Simulation summary

methylated amorphous SiO2 as a model for SiOCH, with 2.8 Si–CH3 nm⁻² and 1.4 OH nm⁻², reaction O-H* + Ru(tmm)(CO)3 → O-Ru(CO)3(tmm·H)* (Ru(tmm)(CO)3 = tricarbonyl(trimethylenemethane)ruthenium) at a full inhibitor layer of 1,3-dimethylimidazol-2-ylidene (bound by IMe + H* → C5H9N2*; 0.7 per nm²), 1.45 nm² cell, gas at 10 Pa by transition-state theory on ωB97M-V//r2SCAN+rVV10 (remark: not checked against measurements; from a constrained structure, not a true saddle; one patch of a glass that a learned potential made; the slab may have a lower form; the true top may be higher; with estimated vibrations) -> Arrhenius activation energy of the reaction from the adsorbed state (250 °C) 1.18 eV, log10 of the rate constant of the reaction from the adsorbed state in s⁻¹ (250 °C) 1.7, log10 of the reverse rate constant in s⁻¹ (250 °C) 2.1, log10 of the forward rate per site in s⁻¹, ignoring the reverse reaction (250 °C) -7.1